Computed values

tetragonal AgGaS2, Fe substitutional on Ga (Fe_Ga), 1-in-8 replacement by r2SCAN => total spin magnetic moment of the cell 5.001 μ_B, max. atomic spin moment m_s 3.669 μ_B
Sr4RuGaO8 (Cmmm, no. 65), neutral Sr vacancy (V_Sr) (site 1 of 2), 28-atom simulation cell by r2SCAN (remark: not the ground state) => total spin magnetic moment of the cell 4 μ_B, max. atomic spin moment m_s 1.244 μ_B
wurtzite GaN (P6_3mc, no. 186), Cu substitutional on Ga (Cu_Ga), 1-in-18 replacement by r2SCAN => total spin magnetic moment of the cell 2 μ_B, max. atomic spin moment m_s 0.727 μ_B
MnBiSe2I (C2/m, no. 12), Si substitutional on Bi (Si_Bi), 16.7% Si doping by HSE06 (remark: not the ground state) => total spin magnetic moment of the cell 29 μ_B, max. atomic spin moment m_s 4.561 μ_B
K2ScTlBr6 (R3, no. 146), neutral Br vacancy (V_Br) (site 2 of 2), 30-atom simulation cell by r²SCAN+D3(BJ)-ATM => total spin magnetic moment of the cell 1 μ_B, max. atomic spin moment m_s 0.446 μ_B
CrAl7 (Fm-3m, no. 225), neutral N interstitial defect (N_i), 32-atom simulation cell by PBEsol (remark: doubtful) => total spin magnetic moment of the cell 10.93 μ_B
Li2TiO3 (C2/c, no. 15), neutral O vacancy (V_O) (site 1 of 2), 36-atom simulation cell by LDA (remark: doubtful: the moment doesn't fit the electron count, so bands are partly filled on this k-mesh) => total spin magnetic moment of the cell 1.06 μ_B, max. atomic spin moment m_s 0.194 μ_B
I (P2/c, no. 13), neutral lattice vacancy (V_I) (site 2 of 2), 32-atom simulation cell by HSE06+D3(BJ) => total spin magnetic moment of the cell 1 μ_B, max. atomic spin moment m_s 0.197 μ_B
CaTiGeO5 (C2/c, no. 15), Ga substitutional on Ge (Ga_Ge), 1-in-4 replacement by r²SCAN+rVV10 => total spin magnetic moment of the cell 1 μ_B, max. atomic spin moment m_s 0.281 μ_B
BaCo2F6 (P-31m, no. 162), Fe substitutional on Co (Fe_Co), 1-in-6 replacement by AM05 => total spin magnetic moment of the cell 19 μ_B, max. atomic spin moment m_s 3.846 μ_B
β-Ga2Se3 (Cc), Mo substituting for Ga (site 1 of 2), 1 in 12 by PBEsol => total spin magnetic moment of the cell 1 μ_B, max. atomic spin moment m_s 0.578 μ_B
ZnO2 (Pa-3), As substituting for Zn, 1 in 16 by PBEsol => total spin magnetic moment of the cell 1 μ_B, max. atomic spin moment m_s 0.050 μ_B